Simulation summary

| compound | symmetry | theory | ΔE$_f$ [eV atom⁻¹] |
|---|---|---|---|
| rhombohedral TiV(BO$_3$)$_2$ | R$\bar{3}$, No. 148 | r2SCAN meta-GGA | -2.77 |